First-principles data

formula & space group & functional & volume [Å³ per atom] \\
\hline
hexagonal TaWCN & P-6 & r²SCAN & 11.3 \\
trigonal Li2SrSiO4 & P3_121 & r²SCAN & 11.3 \\